formula & space group & system & functional & remark & result & expt. \\
\hline
Fe₂CoPt₂ intermetallic & I4mm, no. 107 & - & PET-OMat-S (machine-learned potential) & - & formation energy -0.1 eV/atom & - \\
potassium molybdenum indium fluoride (KMoIn₂F₆) & Fm-3m, no. 225 & - & LDA & doubtful: it includes the strain energy of another functional's geometry & formation energy -2.3 eV/atom & - \\
Hf3Nb2Al3 & P63/mcm & on the lattice of Ti3Nb2Al3 & PBEsol & - & mean distance to the nearest neighbour 2.683 Å; mean distance from the Hf site to its 15 nearest neighbours 3.090 Å & - \\
manganese platinum antimonide (MnPtSb) & F-43m, no. 216 & - & LDA & - & net magnetic moment 1.3 μB/atom & saturation moment per atom = 1.38 μB (C1b) \\
Co₂Pt₂PdNi intermetallic & C2/m, no. 12 & - & EAM (force field) & - & bulk modulus 219 GPa & - \\
barium iron hafnium oxide (BaFe₂HfO₆) & P4/mmm, no. 123 & - & PBEsol & - & volume 11 Å³/atom & - \\
β-cristobalite SiO2 & I-42d & +0.5% biaxial strain in the (001) plane & PBE & - & energy relative to the unstrained cell -0.033 meV/atom; mean in-plane stress, positive in tension 0.224 GPa & - \\
zirconium niobium nitride (Zr₂NbN₃) & P-3m1, no. 164 & - & WC & - & volume 11 Å³/atom & - \\
magnesium mercury sulfide (MgHgS₂) & R3m, no. 160 & +3% (0001) biaxial strain & r2SCAN & - & strain normal to the (0001) plane -2.546 % & - \\
GaAl₂PAs₂ & I-4m2, no. 119 & - & GFN1-xTB (tight binding) & - & volume 22 Å³/atom & - \\
Cu6Hg3As4S12 & R3 & +1% uniaxial strain along [0001] & PBE & doubtful: the gap is so narrow that the bands may be inverted & hole mass (harmonic mean over directions) 0.205 m_e & - \\
AlB₂P₃ & Cmcm, no. 63 & P = 3 GPa & LDA & - & volume 15 Å³/atom & - \\
MgZnO2 & R-3m & -2.25% uniaxial strain along [0001], other dimensions held & PBEsol & - & energy relative to the unstrained cell 5.103 meV/atom; uniaxial stress, positive in tension -7.425 GPa & - \\
zinc-blende ZnS & - & under biaxial strain of -3.6% in the (001) plane, other dimensions fixed & PET-OMat-S (machine-learned potential) & - & energy relative to the unstrained cell 27.00 meV/atom; mean in-plane stress, positive in tension -6.444 GPa & - \\
CePb2TaO6 & R3 & - & HSEsol & - & net magnetic moment 0.1 μB/atom & - \\
yttrium scandium indium nitride (YScInN₃) & I4mm, no. 107 & - & MACE-MPA-0 (machine-learned potential) & - & shear modulus (Hill average) 93.73 GPa; Young's modulus (Hill average) 231.3 GPa; elastic constant C11 330.6 GPa; elastic constant C12 68.30 GPa; elastic constant C13 101.4 GPa; elastic constant C33 160.9 GPa & - \\